We ran r²SCAN+U on ZnCo2F6 [P-31m] and found that its vib. free energy (50 K) is 50 meV/atom, its vib. free energy (100 K) is 48 meV/atom, its vib. free energy (200 K) is 37 meV/atom, its vib. free energy (298 K) is 17 meV/atom, its vib. free energy (600 K) is -84 meV/atom and its vib. free energy (1000 K) is -275 meV/atom.
We ran r²SCAN+rVV10 on Cs3InO3 [P21/c] and found that its vib. free energy (50 K) is 33 meV/atom, its vib. free energy (100 K) is 26 meV/atom, its vib. free energy (200 K) is 1 meV/atom, its vib. free energy (298 K) is -34 meV/atom, its vib. free energy (600 K) is -183 meV/atom and its vib. free energy (1000 K) is -439 meV/atom.
When hexagonal PrRhSn [P6̄2m, no. 189] is calculated with r²SCAN, the vib. free energy (50 K) is 20 meV/atom, the vib. free energy (100 K) is 14 meV/atom, the vib. free energy (200 K) is -12 meV/atom, the vib. free energy (298 K) is -50 meV/atom, the vib. free energy (600 K) is -211 meV/atom and the vib. free energy (1000 K) is -485 meV/atom.
When K3Pt2O4 [Cmcm] is calculated with r²SCAN, the vib. free energy (50 K) is 47 meV/atom, the vib. free energy (100 K) is 44 meV/atom, the vib. free energy (200 K) is 27 meV/atom, the vib. free energy (298 K) is 2 meV/atom, the vib. free energy (600 K) is -115 meV/atom and the vib. free energy (1000 K) is -327 meV/atom.
When Be2GeSiAs4 [I-4] is calculated with r²SCAN, the vib. free energy (50 K) is 52 meV/atom, the vib. free energy (100 K) is 50 meV/atom, the vib. free energy (200 K) is 38 meV/atom, the vib. free energy (298 K) is 17 meV/atom, the vib. free energy (600 K) is -85 meV/atom and the vib. free energy (1000 K) is -278 meV/atom.
When monoclinic CsMnGa₂(PO₄)₃·2H₂O [C2/c, no. 15] is calculated with r²SCAN+U, the vib. free energy (50 K) is 122 meV/atom, the vib. free energy (100 K) is 120 meV/atom, the vib. free energy (200 K) is 112 meV/atom, the vib. free energy (298 K) is 98 meV/atom, the vib. free energy (600 K) is 24 meV/atom and the vib. free energy (1000 K) is -121 meV/atom.
When tetragonal Nb₅Ge₃ is calculated with r²SCAN, the vib. free energy (50 K) is 36 meV/atom, the vib. free energy (100 K) is 33 meV/atom, the vib. free energy (200 K) is 18 meV/atom, the vib. free energy (298 K) is -7 meV/atom, the vib. free energy (600 K) is -127 meV/atom and the vib. free energy (1000 K) is -345 meV/atom.
When double perovskite Ba₂ZnMoO₆ is calculated with r²SCAN, the vib. free energy (50 K) is 55 meV/atom, the vib. free energy (100 K) is 53 meV/atom, the vib. free energy (200 K) is 40 meV/atom, the vib. free energy (298 K) is 20 meV/atom, the vib. free energy (600 K) is -82 meV/atom and the vib. free energy (1000 K) is -273 meV/atom.
We ran r²SCAN+rVV10 on K2TiS3 [C2/c] and found that its vib. free energy (50 K) is 34 meV/atom, its vib. free energy (100 K) is 29 meV/atom, its vib. free energy (200 K) is 9 meV/atom, its vib. free energy (298 K) is -21 meV/atom, its vib. free energy (600 K) is -156 meV/atom and its vib. free energy (1000 K) is -395 meV/atom.
We ran r²SCAN+rVV10 on orthorhombic AlPSe₄ [I222, no. 23] and found that its vib. free energy (50 K) is 37 meV/atom, its vib. free energy (100 K) is 31 meV/atom, its vib. free energy (200 K) is 9 meV/atom, its vib. free energy (298 K) is -23 meV/atom, its vib. free energy (600 K) is -162 meV/atom and its vib. free energy (1000 K) is -404 meV/atom.
When monoclinic Ba₂SnTe₂S₂ [P2₁/m, no. 11] is calculated with r²SCAN+rVV10, the vib. free energy (50 K) is 22 meV/atom, the vib. free energy (100 K) is 15 meV/atom, the vib. free energy (200 K) is -14 meV/atom, the vib. free energy (298 K) is -54 meV/atom, the vib. free energy (600 K) is -220 meV/atom and the vib. free energy (1000 K) is -499 meV/atom.
We ran r²SCAN+rVV10 on monoclinic BiSb₃Te₆ [Cm, no. 8] and found that its vib. free energy (50 K) is 14 meV/atom, its vib. free energy (100 K) is 5 meV/atom, its vib. free energy (200 K) is -28 meV/atom, its vib. free energy (298 K) is -74 meV/atom, its vib. free energy (600 K) is -258 meV/atom and its vib. free energy (1000 K) is -563 meV/atom.
We ran r²SCAN on Pd2ZrO6 [P-31m] and found that its vib. free energy (50 K) is 73 meV/atom, its vib. free energy (100 K) is 72 meV/atom, its vib. free energy (200 K) is 65 meV/atom, its vib. free energy (298 K) is 52 meV/atom, its vib. free energy (600 K) is -24 meV/atom and its vib. free energy (1000 K) is -180 meV/atom.
We ran r²SCAN on Hf6Co16Si7 [Fm-3m] and found that its vib. free energy (50 K) is 44 meV/atom, its vib. free energy (100 K) is 42 meV/atom, its vib. free energy (200 K) is 30 meV/atom, its vib. free energy (298 K) is 8 meV/atom, its vib. free energy (600 K) is -100 meV/atom and its vib. free energy (1000 K) is -301 meV/atom.
We ran r²SCAN on Sm2OS2 [P21/c] and found that its vib. free energy (50 K) is 41 meV/atom, its vib. free energy (100 K) is 38 meV/atom, its vib. free energy (200 K) is 22 meV/atom, its vib. free energy (298 K) is -3 meV/atom, its vib. free energy (600 K) is -122 meV/atom and its vib. free energy (1000 K) is -338 meV/atom.
We ran r²SCAN on tetragonal Li₈N₂Se [I4₁md, no. 109] and found that its vib. free energy (50 K) is 69 meV/atom, its vib. free energy (100 K) is 67 meV/atom, its vib. free energy (200 K) is 60 meV/atom, its vib. free energy (298 K) is 45 meV/atom, its vib. free energy (600 K) is -36 meV/atom and its vib. free energy (1000 K) is -199 meV/atom.
We ran r²SCAN+rVV10 on tetragonal KBa₄Sb₃O [I4/mcm, no. 140] and found that its vib. free energy (50 K) is 19 meV/atom, its vib. free energy (100 K) is 11 meV/atom, its vib. free energy (200 K) is -18 meV/atom, its vib. free energy (298 K) is -60 meV/atom, its vib. free energy (600 K) is -231 meV/atom and its vib. free energy (1000 K) is -517 meV/atom.
We ran r²SCAN+rVV10 on tetragonal ordered MgTe₀.₅Se₀.₅ [I4̄2d, no. 122] and found that its vib. free energy (50 K) is 32 meV/atom, its vib. free energy (100 K) is 27 meV/atom, its vib. free energy (200 K) is 6 meV/atom, its vib. free energy (298 K) is -25 meV/atom, its vib. free energy (600 K) is -163 meV/atom and its vib. free energy (1000 K) is -406 meV/atom.
When rhombohedral IrTe₆Br₃ [R3̄c, no. 167] is calculated with r²SCAN+rVV10, the vib. free energy (50 K) is 19 meV/atom, the vib. free energy (100 K) is 12 meV/atom, the vib. free energy (200 K) is -17 meV/atom, the vib. free energy (298 K) is -58 meV/atom, the vib. free energy (600 K) is -227 meV/atom and the vib. free energy (1000 K) is -511 meV/atom.
When monoclinic YZnF₅ [C2/c, no. 15] is calculated with r²SCAN, the vib. free energy (50 K) is 46 meV/atom, the vib. free energy (100 K) is 43 meV/atom, the vib. free energy (200 K) is 29 meV/atom, the vib. free energy (298 K) is 6 meV/atom, the vib. free energy (600 K) is -105 meV/atom and the vib. free energy (1000 K) is -310 meV/atom.
We ran r²SCAN+rVV10 on AgScSnSe4 [Imma] and found that its vib. free energy (50 K) is 24 meV/atom, its vib. free energy (100 K) is 19 meV/atom, its vib. free energy (200 K) is -5 meV/atom, its vib. free energy (298 K) is -41 meV/atom, its vib. free energy (600 K) is -193 meV/atom and its vib. free energy (1000 K) is -455 meV/atom.
When orthorhombic BeSeO₃·H₂O [P2₁2₁2₁, no. 19] is calculated with r²SCAN, the vib. free energy (50 K) is 142 meV/atom, the vib. free energy (100 K) is 140 meV/atom, the vib. free energy (200 K) is 134 meV/atom, the vib. free energy (298 K) is 122 meV/atom, the vib. free energy (600 K) is 59 meV/atom and the vib. free energy (1000 K) is -72 meV/atom.
We ran r²SCAN on monoclinic KBiW₂O₈ (potassium bismuth double tungstate) [C2/c, no. 15] and found that its vib. free energy (50 K) is 64 meV/atom, its vib. free energy (100 K) is 61 meV/atom, its vib. free energy (200 K) is 48 meV/atom, its vib. free energy (298 K) is 28 meV/atom, its vib. free energy (600 K) is -71 meV/atom and its vib. free energy (1000 K) is -258 meV/atom.
When monoclinic Ca₂BiCrO₆ [P2₁/m, no. 11] is calculated with r²SCAN+U, the vib. free energy (50 K) is 60 meV/atom, the vib. free energy (100 K) is 59 meV/atom, the vib. free energy (200 K) is 49 meV/atom, the vib. free energy (298 K) is 32 meV/atom, the vib. free energy (600 K) is -57 meV/atom and the vib. free energy (1000 K) is -233 meV/atom.